| compound | system | functional | remark | result |
|---|---|---|---|---|
| the reaction CH2C(O)CHC(CH2)O* → CH2C(O)CHC(CH)O* + H* on Rh(111) precovered with 4.0 N per nm² | 1.01 nm² cell | rev-vdW-DF2 | not checked against measurements | reaction energy at infinite separation of the adsorbed species 0.88 eV |
| conversion of adsorbed CH₃NCH and adsorbed oxygen into adsorbed CH₃NC and adsorbed OH on Ru(0001) | - | r2SCAN+rVV10//rev-vdW-DF2 | not checked against measurements | reaction energy at infinite separation of the adsorbed species 0.79 eV |
| bare W(110) surface | reaction WCl5 → WCl4* + Cl* at a full inhibitor layer of butanethiol (bound by BuSH → C4H9* + S* + ½ H2; 2.7 per nm²), A = 1.48 nm² per cell | rev-vdW-DF2//r2SCAN+rVV10 | not checked against measurements; the inhibitors move aside, over an unknown barrier | ΔE, separated reactants → adsorbed products -2.42 eV |
| amorphous Al2O3 with 7.2 OH per nm² | reaction ethanedithiol → C2H5S2* + H* (by S-H scission; ethanedithiol = 1,2-ethanedithiol), 1.11 nm² cell | optB88-vdW//r2SCAN+rVV10 | not checked against measurements; one patch of a glass that a learned potential made; the slab has a lower form | ΔE, separated reactants → adsorbed products -0.90 eV |